Computed values

Calculations on Fe2O12Y5 in C2/m with PBE+U yield a total magnetic moment per atom of 0.00 Bohr magnetons per atom. Calculations on Ag2HfK2Te4 in C222 with r2SCAN+rVV10 yield a total magnetic moment per atom of 0.00 Bohr magnetons per atom. With r2SCAN meta-GGA, we obtain for Na2Nb4O11 in P1 a total magnetic moment per atom of 0.00 Bohr magnetons per atom. Calculations on NbOS in P4/nmm with r2SCAN+rVV10 yield a total magnetic moment per atom of 0.00 Bohr magnetons per atom. Calculations on CsKPt3Se4 in Fdd2 with r2SCAN+rVV10 yield a total magnetic moment per atom of 0.00 Bohr magnetons per atom. Calculations on Ca3Fe4O9 in C2/m with r2SCAN+U yield a total magnetic moment per atom of 0.00 Bohr magnetons per atom. Calculations on MgSiSr in P-62m with LAK yield a total magnetic moment per atom of 0.00 Bohr magnetons per atom. Calculations on Cs2O7SrTa2 in I4/mmm with r2SCAN+rVV10 yield a total magnetic moment per atom of 0.00 Bohr magnetons per atom. With r2SCAN+U, we obtain for F6LiMgMo in Cm a total magnetic moment per atom of 0.00 Bohr magnetons per atom. Calculations on BiCSm3 in Pm-3m with r2SCAN meta-GGA (remark: 4f moments left out) yield a total magnetic moment per atom of 0.00 Bohr magnetons per atom. Calculations on CsCl-type BaTe with r2SCAN meta-GGA yield a total magnetic moment per atom of 0.00 Bohr magnetons per atom. Calculations on TlSb in F-43m with r2SCAN meta-GGA yield a total magnetic moment per atom of 0.00 Bohr magnetons per atom. Calculations on Cu2LiSe4Ta in P-42m with HSE06 hybrid DFT yield a total magnetic moment per atom of 0.00 Bohr magnetons per atom. With r2SCAN+rVV10, we obtain for AgF4Li in P21/c a total magnetic moment per atom of 0.00 Bohr magnetons per atom. Calculations on LuBiO4 in P-1 with r2SCAN meta-GGA yield a total magnetic moment per atom of 0.00 Bohr magnetons per atom. Calculations on CoIrMnSi in R-3m with r2SCAN meta-GGA yield a total magnetic moment per atom of 1.25 Bohr magnetons per atom.